1. Pd2GeSi (#99), (110) slab, thickness t = 4.8 Å: HISS work function φ 4.85 eV